Simulation summary

the gas-phase abstraction Rh(EtCp)(chd) + CH3 → Rh(cyclo[C(CHCH3)CHCHCHCH])(chd) + CH4 (chd: 1,3-cyclohexadiene) was studied in ωB97X-D3(BJ), where its Hirshfeld charge on the Rh in the first product equals 0.33 e, its C-H distance (new bond in the second product) equals 1.10 Å, its C-H Mayer bond order (new bond in the second product) equals 1.00 and its Hirshfeld charge on the C in the second product equals -0.17 e.